Computed values

| compound | system | method | remark | result |
|---|---|---|---|---|
| the aqueous cleavage of the Hf-O bond of HfF3-OSi(OH)3 (a cluster model of a silicate of Hf) by water | 3 further explicit waters, in pure water, hydrolysis | ωB97M-V/C-PCM//B3LYP-D4 | this method missed its lab check; includes the metal's uptake of water; the metal may hold too few waters; forms with a further bridge, which can be much lower, were left out | ΔGTS relative to the free reactants for Hf–O bond scission at 25 °C -69.9 kJ mol⁻¹ |
| the aqueous oxidation of the Ge-Ge bond of GeH3-GeH3 (a cluster model of germanium) by H2O2 | 3 further explicit waters, etchant at 1 mol/L, one-step oxidation | ωB97M-V/SMD//B3LYP-D4 | this method missed its lab check | GTS − G_reactants (separated reactants) for making 2 Ge-O bonds and breaking Ge-Ge and O-O, at 25 °C 171.6 kJ mol⁻¹ |